{"formula": "Si28B24N54C8H10 model of amorphous SiBCN with 8 at.% hydrogen", "case": "reaction Si-C + H2 → Si-H + H-C of one molecule with one Si-C bond, at one 1.82 Å bond picked for a low transition state, with the attacked Si bonded to 3 N and 1 C, and the leaving C to 1 B and 2 Si at angles of 106° and 133° to the bond, in the product", "xc": "r²SCAN+rVV10", "remark": "the glass is a bond-switching model; other bonds change too; the attacked bond doesn't fully break", "separation between the Si under attack and the departing C [Å]": 1.98, "internuclear distance r between the target silicon and the molecule's hydrogen atom that attacks it [Å]": 1.55, "H–H separation between the attacking and transferring atoms of the molecule [Å]": 2.27, "distance d(C–H) between the leaving and transferred atoms [Å]": 1.11}
{"formula": "Si-O bond-breaking step in wet etching of low-k SiCOH (modeled by the Si(OSiH3)(CH3)2-OSiH3 cluster) by aqueous HF2⁻", "case": "3 additional explicit H₂O, etchant at 1 mol L⁻¹, associative reaction path", "xc": "ωB97M-V/C-PCM//B3LYP-D4", "remark": "this method missed its lab check", "free energy of activation ΔG_act (25 °C, max. rise from reactants or any prior minimum) [kJ/mol]": 85.8, "log10 of the per-bond transition state theory rate in s⁻¹ at 25 °C in 1 M etchant": -2.2}
{"formula": "gas-phase ion-pair formation e⁻ + Ga(EtCp)Me2 → Ga(EtCp)Me⁺ + CH3⁻ + e⁻", "xc": "B2GP-PLYP-D3(BJ)//ωB97X-D3(BJ)", "remark": "not checked against measurements", "thermochemical threshold Eth(0 K) [eV]": 8.34}
{"formula": "anatase TiO2 supercell of 8 formula units with 2 La substituting for Ti and 2 Cl for O", "case": "lowest-energy config. found, stress = 0, SG P-1", "xc": "r²SCAN+rVV10", "remark": "not checked against measurements; the anatase cell is probably only metastable; the anatase cell is partly reconstructed", "ECoN(Ti)": 4.6, "largest deviation of Ti from its ideal lattice site [Å]": 0.79, "largest deviation of O from its ideal lattice site [Å]": 1.07, "largest deviation of Cl from its ideal lattice site [Å]": 1.31}
{"formula": "surface reaction SiHCl2_ads → SiHCl_ads + Cl_ads on single-crystal Mo(110)", "xc": "harmonic transition-state theory on optB88-vdW//rev-vdW-DF2", "remark": "the same calculation in rev-vdW-DF2 missed its lab check on barriers; the saddle is mainly another motion than the bond's breaking", "lg(k_fwd/s⁻¹) at 200 °C": 12.3, "lg(k_fwd/s⁻¹) at 300 °C": 12.3, "lg(k_fwd/s⁻¹) at 400 °C": 12.3, "lg(k_rev/s⁻¹) at 300 °C, site-normalised, unit coverages": 2.9}
{"formula": "gas-phase dissociative ionization e⁻ + ZrCp(NH2) → Zr(NH2)⁺ + Cp + 2 e⁻", "xc": "CCSD(T)//ωB97X-D3(BJ)", "remark": "not checked against measurements", "thermochemical threshold Eth(0 K) [eV]": 10.73}
{"formula": "reaction TiCpCl3* → TiCl3* + (Cp)* on Al-terminated γ-TiAl(110)", "xc": "r²SCAN+rVV10//rev-vdW-DF2", "remark": "the same calculation in rev-vdW-DF2 missed its lab check; the energy of spin polarization is rev-vdW-DF2's; DFT didn't follow the whole path; the saddle is mainly another motion than the bond's breaking; the slab's lower magnetic state isn't used", "intrinsic activation energy of the surface step, from the adsorbed reactant [eV]": 1.10, "apparent activation energy relative to the gas-phase reactant [eV]": 0.19}
{"formula": "β-Si3N4(0001) slab capped with 6.0 OH/nm² and 6.0 NH/nm²", "case": "etch step (*N)2(*NH)Si(OH) + HF(g) → (*N)(*NH)SiF(OH) + *NH (HF breaking the Si-N back bond (to *N)), lateral cell size: 1.50 nm²", "xc": "RPBE//r²SCAN+rVV10", "remark": "r2SCAN+rVV10 missed its lab check on barriers; the surface is metastable, as it has a lower form", "forward barrier from the adsorbed state [eV]": 1.35, "transition-state energy relative to the separated reactants [eV]": 1.12, "backward barrier [eV]": 0.43}